DFT results

Task: estimate the r2SCAN+rVV10 result for the rhombohedral BaIn2Sn2Sb2(01-18) surface in R-3m, #166 (remark: perhaps lowered by a distortion).
Answer: surface energy 0.61 J/m2